Calculated properties

Compound	Symmetry	Case	Method	Remark	Result	experiment
triclinic HgIn₂PbI₃Cl	P-1	ordered, space group P1, 47% unlike pairs	WC	doubtful: it includes the strain energy of another functional's geometry	E_f -0.65 eV/atom	-
rhombohedral Co₃CuAl₃	R3m	+3% axial strain along [0001] at fixed cross-section	DFT-HSE06	-	calculated bandgap energy 0.00 eV	-
orthorhombic BaSe₂Mo₂O₁₁	Cmc2₁	+2.25% equibiaxial strain in (010)	optB88-vdW	-	electron effective mass 2.23 m_e	-
hexagonal CaLa₂Zn₆	P6/mmm	-0.75% [0001] uniaxial strain	DFT-r2SCAN	-	D(E) averaged from about 0.2 eV below to about 0.2 eV above EF 0.668 states/eV per atom; strain energy per atom 0.244 meV per atom; uniaxial stress (+ tensile, − compressive) -0.310 GPa	-
hexagonal Ni₇Sn	P-6m2	-	DFT-r2SCAN	-	D(E) averaged from about 0.2 eV below to about 0.2 eV above EF 1.220 states/eV per atom; spin polarization near EF -69.75 %; maximum local spin moment 0.790 μB	-
cubic Zn₂SiSe₄	Fd-3m	-	optPBE-vdW	-	B0 62 GPa	-
1T-NbSe2	P-3m1	-1.2% uniaxial strain along [1-100]	PBEsol+DMFT	-	largest local d moment surviving at long times in the paramagnet 0.161 μB; largest unscreened (instantaneous) d-shell local moment 1.707 μB; m*/m_band 1.121	-
hexagonal BaAl₂O₄	P6₃22	-1.2% equibiaxial strain in (0001)	DFT-HSE06	doubtful	reciprocal of the direction-averaged inverse hole effective mass 2.038 m_e	-
trigonal Tl₂Se	P-3m1	-	DFT-r2SCAN	-	theoretical density 8.129 g/cm3; ⟨dNN⟩ 3.051 angstrom; lattice constant a 4.453 angstrom; average nearest-neighbor distance at the 6-coordinate Tl site 3.324 angstrom	Tl2Se (phase not stated): density = 9.05 g/cm³ (298 K)
tetragonal Hf₄Nb₄Mo	I4/mmm	-	DFT (LDA)	-	D(E) averaged from about 0.2 eV below to about 0.2 eV above EF 1.490 states/eV per atom	-
Ba3IrO6	C2/m	-2.4% biaxial strain in the (010) plane	vdW-DF-cx	-	net magnetization 0.29 μB per atom	-
Ti5In2	C2/m	-	vdW-DF-C09	-	D(E) averaged from about 0.2 eV below to about 0.2 eV above EF 1.051 states/eV per atom	-
rhombohedral CdZn₅S₄Te₂	R3	-	DFT-PBEsol	-	E_f -0.62 eV/atom	-
cubic NaAc₂FeSe₆	Fm-3m	-	optB88-vdW	-	D(E) averaged from about 0.2 eV below to about 0.2 eV above EF 0.852 states/eV per atom; maximum local spin moment 1.924 μB	-
V3MoN2	P3m1	-	PET-MAD-S 1.6 (machine-learned potential)	without LO-TO splitting	highest-frequency Γ mode without LO–TO splitting 615 cm⁻¹	-
tetragonal ordered GaP₀.₈₇₅Sb₀.₁₂₅	I-42m	-1.6% equibiaxial strain in (001)	TPSS	-	electron effective mass 0.35 m_e	-